| formula | symmetry | functional | modulus of rigidity [GPa] | Young's modulus of elasticity [GPa] |
|---|---|---|---|---|
| Sc<sub>2</sub>GeS | No. 166 | r2SCAN | 51 | 129 |